Calculated properties

According to r2SCAN ΔSCF on r2SCAN+rVV10 geometries, a C atom (in C14H17Ru; bonded to H, 2 C and Ru; one of 7 alike) of the adsorbed product of the step Ru(EtCp)2 → C14H17Ru* + H* (Ru(EtCp)2 dissociates at a C-H bond of an ethyl's CH3) on clean Ir(111) (θ = 0.98 nm⁻²) (remark: not checked against measurements; the product may have lower forms; a charge-transfer final state, so the main line may lie higher) has a core-level C 1s binding-energy shift (relative to C bonded to H, 2 C and Ru in gaseous Ru(EtCp)2, the lower in binding energy of 2 such, after adding the adsorbate-free surface's work function) of 0.48 eV, an initial-state part of the C 1s shift (relative to C bonded to H, 2 C and Ru in gaseous Ru(EtCp)2, the lower in binding energy of 2 such, after adding the adsorbate-free surface's work function) of 1.97 eV and a final-state (screening) part of the C 1s shift (relative to C bonded to H, 2 C and Ru in gaseous Ru(EtCp)2, the lower in binding energy of 2 such, after adding the adsorbate-free surface's work function) of -1.49 eV.

At the HSE06 ΔSCF on r2SCAN+rVV10 geometries level, a C atom (bonded to 3 H and C; one of 3 alike) of intact adsorbed AlEt3 on dimerized Si(100) (2×1) with a monolayer of F, one on each dimer atom (θ = 0.85 nm⁻²) (remark: not checked against measurements; at best metastable, as a reacted form is lower) shows a C 1s XPS chemical shift vs. C bonded to 3 H and one C in gaseous triethylaluminium of -0.98 eV.

At the PBEsol ΔSCF on r2SCAN+rVV10 geometries level, a C atom (in C8H13HfO; bonded to 3 H and C) of the adsorbed product of the step O-H* + Hf(MeCp)2Me(OMe) → O-Hf(MeCp)Me(OMe)* + MeCpH on hydroxylated monoclinic HfO₂(1̄11) surface (2.3 terminal OH/nm², 2.3 bridging OH/nm²) (θ = 0.76 nm⁻²) (remark: not checked against measurements; the product may have lower forms) shows a core-level C 1s binding-energy shift (relative to C bonded to 3 H and C in gaseous Hf(MeCp)2Me(OMe)) of -0.39 eV.

According to PBEsol ΔSCF on r2SCAN+rVV10 geometries, a C atom (in C4H13AlNO; bonded to 3 H and N; one of 2 alike) of the adsorbed product of the step O-AlH2(NEtMe2)* + H2O → O-AlH(OH)(NEtMe2)* + H2 (earlier: AlH3(NEtMe2) binds at O-H and loses H as H2) on hydroxylated α-Al2O3(0001), with 15.3 bridging OH per nm² (coverage 0.73 per nm²) (remark: not checked against measurements; the product may have lower forms) has a core-level C 1s binding-energy shift (relative to C bonded to 3 H and N in gaseous AlH3(NEtMe2)) of -2.21 eV.